[MACE-MPA-0 (machine-learned potential)] hexagonal cobalt aluminum germanide CoAl6Ge2 (P-62c) (remark: doubtful: a label or description may not fit the structure that was computed): relative energy vs. the P-62m ordering with 50% heteroatomic pairs = 149.6 meV atom⁻¹
[DFT (PBEsol)] hexagonal Zr6GeSb2 (P-62m), ordered, space group P-62m, 42% unlike pairs (remark: doubtful: a label or description may not fit the structure that was computed): relative energy vs. the P-62m ordering with 50% heteroatomic pairs = 75.02 meV atom⁻¹
[r2SCAN meta-GGA] hexagonal Zr6GeBi2 (P-62c): relative energy vs. the P-62m ordering with 50% heteroatomic pairs = 123.2 meV atom⁻¹
[r2SCAN meta-GGA] Hf6SnBi2 (P-62m), P-62m order with 42% unlike pairs (remark: doubtful: a label or description may not fit the structure that was computed): relative energy vs. the P-62m ordering with 50% heteroatomic pairs = 33.09 meV atom⁻¹